1. gas-phase dissociation Sn(tBu)(NMe2)2⁺ → Sn(NMe2)2 + tBu⁺: ωB97M-V//ωB97X-D3(BJ) (remark: not checked against measurements) dissociation energy at 0 K 1.25 eV
2. hydroxylated monoclinic HfO2(001), with 7.6 bridging OH per nm², etch step HBr(g) → Br (on 1 Hf) + H (on 1 O) (HBr splitting its H-Br bond, starting over Hf and O), 1.06 nm² cell: r2SCAN+rVV10 (remark: not checked against measurements) ΔE_rxn (separated reactants → product) -1.66 eV
3. α-cristobalite SiO2(101) with 4.9 single silanols per nm², reaction O-MoCl4* + Si2H6 → O-MoHCl3* + SiH2(SiH3)Cl (ligand swap with a co-reactant; following O-H* + MoCl5 → O-MoCl4* + HCl; the grafted Mo is bonded to one O of the surface), 1.63 nm² cell: transition-state theory on HSE06-D3(BJ)//r2SCAN+rVV10 with a ωB97M-V cluster correction (remark: not checked against measurements) log k (base 10, s⁻¹) referenced to the adsorbed state, T = 300 °C 4.9, log k (base 10, s⁻¹) referenced to the adsorbed state, T = 400 °C 5.8
4. reaction [Pd(OH)4(H2O)2](aq) ⇌ [Pd(OH)5(H2O)]⁻(aq) + H⁺(aq): ωB97M-V/SMD//B3LYP-D4 with 12 explicit outer waters plus a DLPNO-CCSD(T) correction found without them (remark: the same calculation in ωB97M-V/SMD missed its lab check; the method's mean absolute error on like measurements is 1.9 log units) ionisation constant pKa at 25 °C 6.1
5. c-elemental silicon, substitutional nitrogen (NSi), 1E20 defects/cc, defect charge +1, free-carrier scattering off: r2SCAN + T-matrix and Boltzmann transport (remark: this method missed its lab check on dopants that give free carriers) average rate of phonon scattering by defects at 1 THz from bond-stiffness changes alone 0.0080 ns⁻¹, average rate of phonon scattering by defects at 1.5 THz from bond-stiffness changes alone 0.048 ns⁻¹, average rate of phonon scattering by defects at 2 THz from bond-stiffness changes alone 0.19 ns⁻¹, average rate of phonon scattering by defects at 3 THz from bond-stiffness changes alone 2.4 ns⁻¹, average rate of phonon scattering by defects at 4 THz from bond-stiffness changes alone 25 ns⁻¹, average rate of phonon scattering by defects at 6 THz from bond-stiffness changes alone 68 ns⁻¹
6. amorphous indium gallium oxide with an atomic In:Ga ratio of 3:1, In atom (bonded to 6 O at 2.14 to 2.34 Å), melt-quench model no. 1, without defects: HSE06 on r2SCAN geometries (remark: such values missed their lab check, which had only other elements; a learned potential made the glass) C_Q(¹¹⁵In) -148 MHz
7. hydrogenated amorphous Si network (H12Si108) in which 10% of the atoms are H, reaction Si-Si + H2O → Si-OH + H-Si of one molecule with one Si-Si bond, mean value for 3 representative bonds: r2SCAN on r2SCAN+rVV10 geometries (remark: barely checked against measurements; a learned potential made the glass; probably about 0.2 eV too low, to judge by coupled cluster on molecules; many such bonds gave no path; at some sites a higher saddle may lie on the way) transition-state energy above the molecule's lowest state beside the bond 1.02 eV
8. single Fe atom on free-standing graphene with a six-atom hole (one ring): rev-vdW-DF2 on r2SCAN+rVV10 geometries (remark: the same calculation in r2SCAN+rVV10 missed its lab check) E_bind at the most favourable binding site, free-atom reference, positive when bound 6.71 eV, most favorable site energy, adatom on the perfect sheet as reference -6.17 eV